DFT results

When Co2Ni3Si10 (C2/m) (+2% biaxial strain in the (001) plane) is calculated with DFT (LDA), the N(E) within ~0.4 eV of EF is 0.207 states/eV per atom.
We ran DFT (PBE) on Ti4Pt3NiSi8 (Pm) (+1% uniaxial strain along [001]) and found that its N(E) within ~0.4 eV of EF is 0.588 states/eV per atom, its strain energy per atom is 0.631 meV per atom and its axial stress under uniaxial loading (tensile positive) is 1.176 GPa.
When Si6CGe5 (P3m1) (at 4 GPa) is calculated with DFT (PBEsol), the N(E) within ~0.4 eV of EF is 0.087 states/eV per atom.
We ran WC on Hf2Zr3TaN6 (P3m1) and found that its N(E) within ~0.4 eV of EF is 0.293 states/eV per atom.